[transition-state theory on optB88-vdW//r²SCAN+rVV10] a-Al₂O₃ (7.2 OH/nm²), Mo(CO)6 adsorbed on a full inhibitor layer of ethanethiol (bound by EtSH + OH* → C2H5S* + H2O; 4.5 per nm²), less one molecule per cell,, 1.11 nm² slab cell, gas phase at 10 Pa (remark: not checked against measurements; one patch of a glass that a learned potential made; the slab has a lower form; with estimated vibrations): log10 of the equilibrium site occupancy (fraction of sites) by the intact molecule at 250 °C, neglecting reactions = -5.4
[rev-vdW-DF2] reaction Ru(EtCp)2(g) + 4 HCHO(g) → Ru(s) + 7 C2H2(g) + 4 CO(g) + 6 H2(g) (remark: this method missed its lab check, putting depositions too far uphill): ΔE_rxn (electronic) = 19.06 eV, thermodynamic driving force as ΔG of reaction at 200 °C, each gas at 1 bar = 8.75 eV, thermodynamic driving force as ΔG of reaction at 300 °C, each gas at 1 bar = 6.97 eV, thermodynamic driving force as ΔG of reaction at 400 °C, each gas at 1 bar = 5.17 eV
[PBE0-D3(BJ)//ωB97X-D3(BJ)] the gas-phase dissociative ionization e⁻ + AsH2I → AsHI + H⁺ + 2 e⁻ (remark: not checked against measurements): thermodynamic threshold energy at 0 K = 16.46 eV
[DFT-r2SCAN] antipolar orthorhombic (Pbca) ZrO2 with In on 12.5% of the cation sites and Nb on 12.5% of the cation sites, stress-free, one quasi-random Zr24In4Nb4O64 cell (remark: not checked against measurements): energy relative to the polar orthorhombic Pca2_1 phase = -5.9 meV per formula unit
[HSE06 on r²SCAN+rVV10 geometries] P21/c ZrO₂ with 6.25% of the cations replaced by Al, charge-balanced by O vacancies at 1.56% site concentration, epitaxially strained to the (001) plane of the polar phase at +2% biaxial strain, in its own lowest-energy orientation, single Zr₃₀Al₂O₆₃ SQS (remark: not checked against measurements; the polar phase is strongly distorted): ΔE vs. polar Pca21 film = -88.8 meV per formula unit
[RPBE//rev-vdW-DF2] the reaction CHCC* → CH* + C2* on Al-terminated Al3Ti(110): forward activation barrier from the adsorbed reactant = 1.75 eV
[DFT-PBEsol] Zr-substituted perovskite CaTiO₃ (2 Zr on Ti sites per 8 formula units), single SQS, zero stress, space group P1, pseudocubic axes with a ≤ b ≤ c (remark: not checked against measurements; functionals give different space groups): a = 3.849 Å, b = 3.858 Å, c lattice parameter = 3.865 Å, cell volume divided by the number of formula units = 57.37 Å³, average bond angle at the anions bridging octahedra = 150.9 degrees, greatest deviation of any interaxial angle from 90° = 1.4 degrees
[DFT-r2SCAN] monoclinic HfO₂ (P2₁/c, #14), B in an interstitial position (Bᵢ), net magnetization 0 μB (q = +1), 1 μB (q = 0) (remark: one charge is never the lowest (negative U); such energies were too low in their lab check): vertical photoionization energy for electron emission from charge state 0 = 1.78 eV
[CCSD(T)//ωB97X-D3(BJ)] vapor-phase conversion of SnCl₄ and CH₃ into SnCl₃ and CH₃Cl by an abstraction mechanism (remark: the same calculation in ωB97M-V missed its lab check on activation energies; its basis overbinds saddles with such heavy atoms, so the barrier is probably too low): ΔH‡(298 K) relative to separated reactants on the doublet surface = 55.8 kJ/mol
[r²SCAN-D4//ωB97X-D3(BJ)] gaseous Ga(NEtMe)2, name: bis(ethylmethylamido)gallium (remark: not checked against measurements): vertical IP = 6.74 eV, adiabatic ionization energy = 5.89 eV, EA_v = 0.92 eV, adiabatic electron affinity = 1.58 eV, first VDE of the corresponding monoanion = 1.79 eV
[rev-vdW-DF2//r²SCAN+rVV10] AlCl₃ on hydroxyl-covered monoclinic ZrO₂ (1̄11) with μ1-OH, bridging OH and H₂O densities of 2.3, 2.3 and 2.3 nm⁻², respectively, intact molecule, surface coverage 0.75 nm^-2 (remark: not checked against measurements; distant slab atoms move, so it may depend on the cell's size; a bond of the surface opens): adsorption energy referenced to half a gas-phase Al₂Cl₆ molecule = -2.36 eV
[scalar-relativistic r²SCAN] Be–Cl pair (neutral atoms, isolated), lowest state found, V(r)/(Z_1Z_2e²/4πε_0r) (remark: not checked against measurements): screening function at r = 0.3 Å = 0.236, screening function at r = 0.35 Å = 0.193, screening function at r = 0.4 Å = 0.158, screening function at r = 0.45 Å = 0.131, screening function at r = 0.5 Å = 0.109, screening function at r = 0.6 Å = 0.0791
[ωB97M-V//ωB97X-D3(BJ)] gas-phase dissociation MoCp2Cl2⁺ → MoCp2Cl⁺ + Cl (remark: not checked against measurements; a ground state's spin is unsure): energy of dissociation at 0 K = 2.46 eV
[optB88-vdW//rev-vdW-DF2] Al(C₂H₅)₃Cl* + TiCl₃* -> Al(C₂H₅)₂Cl* + Ti(C₂H₅)Cl₃* on γ-TiAl(110) with Al termination (remark: the same calculation in rev-vdW-DF2 missed its lab check; the barrier may be too low, as DFT didn't follow the whole path): ΔE‡ from the separately adsorbed reactants = 0.34 eV
[HISS + transition-state theory with a kT/h prefactor] Si dangling bond (two Si and one O back bonds) near the interface of Hf₀.₅Zr₀.₅O₂ on Si(001) with a SiO₂ interlayer, 0.6 Å into the Si from interface 1, the upper (001) face of Si against SiO2, total charge 0, reaction: Si• + H2 → Si-H + H (remark: one path at one site in one model; the released atom ends up bonded, not free; the same calculation in HSE06 missed its lab check): order of magnitude, log10(k/s⁻¹), of the forward rate with zero-point vibrational energy correction at 125 °C = 1.5, order of magnitude, log10(k/s⁻¹), of the forward rate with zero-point vibrational energy correction at 400 °C = 6.4, log10(k_rev/s⁻¹) with zero-point energy correction at 125 °C = 3.9, log10(k_rev/s⁻¹) with zero-point energy correction at 400 °C = 7.8
[PBE0-D3(BJ)//ωB97X-D3(BJ)] electron-attachment-induced fragmentation of vapor-phase Al(SiH₃)Cl into Al(SiH₃)⁻ and neutral Cl (remark: not checked against measurements): thermodynamic threshold energy at 0 K = 3.09 eV
[ωB97M-V//r²SCAN+rVV10 with a CCSD(T) cluster correction] a-SiO₂ with 4.1 OH/nm², reaction O-H* + Si(nPr)Cl3 → O-SiCl3* + C3H8 (first ligand exchange), in-plane supercell area 1.45 nm² (remark: r2SCAN+rVV10 missed its lab check on barriers; one patch of a glass that a learned potential made): energy barrier measured from the adsorbed state = 2.31 eV, relative energy of the transition state (zero = separated reactants) = 1.45 eV, reverse activation energy from the adsorbed products = 3.26 eV, ΔE‡_overall, largest rise from any state to a subsequent one, desorption step included = 2.31 eV
[r²SCAN on r²SCAN+rVV10 geometries] (110) surface of molybdenum with a 2×1 superstructure of oxygen in threefold hollows at half-monolayer coverage, C atom (bonded to 3 H and O; C-O 1.40 Å; one of 2 alike) of intact adsorbed Hf(OMe)4, surface concentration Γ = 0.89 nm⁻²: atoms-in-molecules (AIM) charge on C in the ground state = 0.55 e
[PBE0-D3(BJ)//ωB97X-D3(BJ)] gas-phase dissociation SiCl2(OEt) → SiCl(OEt) + Cl (remark: not checked against measurements): bond dissociation energy (BDE) at 0 K = 2.85 eV
[DFT-r2SCAN] amorphous InGaZnO₄, O atom (bonded to 2 In, 1 Ga and 1 Zn; 3.44 Å from the defect) at interstitial H (charge +1; as a hydroxyl; nearest metals Zn at 2.4 Å, Ga at 2.5 Å, In at 2.8 Å, In at 2.9 Å and Zn at 2.9 Å) (remark: not checked against measurements; a learned potential made the glass; includes a lasting rearrangement of the glass; without the cell's charged background, about 0.2 eV higher per unit of positive charge; with the core hole its sign may differ): initial-state ΔBE(O 1s) vs. the O mean in the defect-free film = 0.43 eV, defect-induced initial-state shift in the O 1s binding energy of the same atom = 0.12 eV
[r²SCAN-D4//ωB97X-D3(BJ)] gas-phase DEA pathway of Co(CO)₂(NO)(NH₃) with Co(CO)₂(NH₃)⁻ as the ionic fragment and NO as the neutral fragment (remark: not checked against measurements; the double hybrid and the other functionals disagree): thermodynamic threshold energy at 0 K = 1.67 eV
[PBE0-D3(BJ)//ωB97X-D3(BJ)] gaseous FeCpEt(CO), name: carbonyl(cyclopentadienyl)(ethyl)iron (remark: not checked against measurements; the double hybrid and the other functionals disagree; a ground state's spin is unsure): AEA with rearrangement upon electron attachment = 1.05 eV
[optB88-vdW//rev-vdW-DF2] reaction Ru(s) + O2(g) → RuO2(s) (remark: not checked against measurements): ΔE_rxn (electronic) = -3.79 eV, thermodynamic driving force as ΔG of reaction at 200 °C, each gas at 1 bar = -2.83 eV, thermodynamic driving force as ΔG of reaction at 300 °C, each gas at 1 bar = -2.64 eV, thermodynamic driving force as ΔG of reaction at 400 °C, each gas at 1 bar = -2.45 eV
[ωB97X-D3(BJ)] gaseous Co(CO)2(NO)(OH2)⁻, doublet, in loosely held pieces, anion of: aquadicarbonyl(nitrosyl)cobalt: smallest Co–C separation = 1.758 Å, Co–N separation = 1.708 Å
[DFT-PBEsol] interstitial N at the coincidence interface of Al3Sc(111) with N-terminated WC-type TaN(0001), interfacial solute density of one atom per 0.87 nm², 1:4 surface cells in coincidence at 0°, TaN side strained by -1.6% and -1.6% (remark: not checked against measurements; an idealized interface, with no sites tried inside the TaN): segregation energy for the energetically preferred site, interstitial solute in bulk Al₃Sc as reference (negative = stable segregation) = -0.08 eV
[rev-vdW-DF2] CH₂CHCHNC on Ni-terminated delta-Ni₂Si(100) (axes b < a < c): net adsorbate charge (Bader partitioning of the electron density) = -0.38 e, change in work function due to adsorption of one adsorbate per 1.05 nm² = -0.35 eV, highest harmonic wavenumber of the adsorbate = 3087 1/cm
[r²SCAN+rVV10 on r²SCAN geometries] Cu (Fm-3m), cleavage through a sheet of Sb on Cu sites in the (111) plane, 4.52 Sb per nm² or 1 per 4 primitive cells of the plane, neutral cell, cut between atomic planes 2.06 Å apart (remark: not checked against measurements): ideal work of separation to form two relaxed surfaces = 2.22 J m-2
[r²SCAN+rVV10] Si(100)-(2×1) with 0.5 ML NH₂ and 0.5 ML H (one of each on every dimer, NH₂ all on one side of the row), band of the antisymmetric Si-C stretch of CH3 bonded to Si (mixed with the rock of CH3 bonded to Si; 2 modes per cell) at the reacting site after the step N-H* + SiMe3(NMe2) → N-SiMe3* + HNMe2, 1.2 nm² per periodic cell (remark: not checked against measurements; this method's intensities are noisy on Si and Ge, and weak ones by twofold or more; the product may have lower forms): IR band intensity per simulation cell (electric field along the surface normal) = 0.9 km/mol
[PBE0-D3(BJ) on r²SCAN+rVV10 geometries] amorphous hydrogenated silicon with 10 at.% hydrogen content (simulated as H₁₂Si₁₀₈), reaction Si-Si + NH3 → Si-NH2 + H-Si of one molecule with one Si-Si bond, cleaving one typical 2.36 Å bond, attacked Si 4-fold and leaving Si 4-fold coordinated by Si, angles to the bond at the leaving atom 88°, 102° and 111° (remark: a learned potential made the glass): computed supercell bandgap at the Γ point prior to insertion of the molecule = 2.23 eV, computed Γ-point electronic gap of the cell in the initial state (molecule in place, not yet reacted) = 2.21 eV
[DFT-r2SCAN] CaF2-type CoSi₂, diffusion of the As_Si-V_Si complex, path: the lowest for long-range travel (remark: not checked against measurements): Em = 2.03 eV
[r²SCAN+rVV10] polar orthorhombic Hf₀.₅Zr₀.₅O₂ with C substituting for 3.12% of the cations, no applied stress, random alloy modelled by one Zr₁₆Hf₁₅CO₆₄ SQS, single-domain, axis convention: 1 the longest axis, 3 parallel to P on the fluorite-referenced branch (remark: not checked against measurements): piezoelectric tensor component e33 = -1.16 C/m2, piezoelectric tensor component e31 = -1.42 C/m2, piezoelectric tensor component e32 = -1.41 C/m2, piezoelectric tensor component e15 = -0.23 C/m2, piezoelectric tensor component e24 = 0.55 C/m2
[RPBE] atomic S adsorbed on bare Rh(111), coverage 1.01 per nm²: shortest adsorbate–surface S–Rh distance = 2.26 Å